When the (10-1) face of triclinic Cr2VBO6 (space group P-1) is calculated with r2SCAN, the surface energy is 1.85 J/m2. When the (100) face of cubic CuGa5O8 (space group F-43m) is calculated with r2SCAN, the surface energy is 0.81 J/m2. When the (10-13) face of hexagonal Ti3Mo2SiC4 (space group P6_3/mmc) is calculated with r2SCAN, the surface energy is 2.32 J/m2. We ran r2SCAN on the (110) face of cubic SrLaAlTiO6 (space group F-43m) (remark: may be polar) and found that its surface energy is 4.16 J/m2. We ran r2SCAN on the (110) face of cubic Ca4Sb3 (space group I-43d) and found that its surface energy is 0.67 J/m2. When the (10-11) face of trigonal WB3 (space group P-3m1) is calculated with r2SCAN, the surface energy is 3.29 J/m2. When the (132) surface of Hg4BeSe5 (space group I-4) is calculated with r²SCAN+rVV10, the surface energy is 0.36 J/m2. We ran r2SCAN on the (210) surface of CuZnAl (space group F-43m) and found that its surface energy is 1.10 J/m2.